First-principles data

Q: What does HSE06@PBE give for ZnWO4 (P2/c)?
A: The theoretical VBM–CBM gap is 4.61 eV.

Task: estimate the r2SCAN result for CuNiSe2 (P3m1, trigonal) ((0001) biaxial strain, ε = -1%).
Answer: electronic density of states near the Fermi level (within about 0.4 eV) 0.518 states/eV per atom, E(ε) − E(0) 2.150 meV/atom and mean biaxial stress (tension positive) -1.656 GPa

Q: What does SevenNet-0 (machine-learned potential) give for FeCoPt2 (Pmmm, orthorhombic)?
A: The compression modulus is 218 GPa.

Task: estimate the PBEsol result for GeSi7 (Pm, monoclinic) (applied [010]–[100] shear of +3%).
Answer: average distance from each atom to its closest neighbor 2.348 Å, smallest first-neighbour distance of silicon 2.339 Å and distance from Si to its farthest first-shell neighbor 2.406 Å